compound; space group; case; theory; remark; total magnetic moment per atom [μB/atom]
NiCo2Ru; Cm; 16 GPa; r2SCAN; -; 1.13
AlPtCoTi; F-43m; under uniaxial strain of -1.2% in the [001] direction; r2SCAN+rVV10; -; 0.50
Fe6CoNi3; P4mm; -; r2SCAN; -; 1.99
Rh2Ni3; Immm; -; BEEF-vdW; doubtful; 0.61
RuSn2ZrBa4O12; R-3m; -; HSEsol; -; 0.10
PdPt2Fe8Mn; Amm2; -; r2SCAN; not the ground state; 2.41
Co2YP2; P4/nmm; in the YRh2P2 lattice; PBEsol; -; 0.14
Pt7Ni3; C2/m; spins ferromagnetic; r2SCAN; -; 0.46
NiMg4STe4; I-4; -; PBEsol; -; 0.20
CoRu3Sc2; R-3m; -; HSE06; -; 0.12
MnNa2F6; P-31m; magnetic moments reversed on every other (0001) plane; HSE06; -; 0.00
CoZnMg2F8; P-1; +1.12% shear deformation between [100] and [001]; PBEsol; -; 0.25
FeLaN2; P3_121; -; r2SCAN; -; 0.71
VMnInF6; P312; -; HSE06; -; 0.78
FeCuLuBaO5; P4mm; +1.5% strain along [110], no Poisson relaxation; PBEsol; not the ground state; 0.48
WCrO4; P-1; -; PBEsol; -; 0.50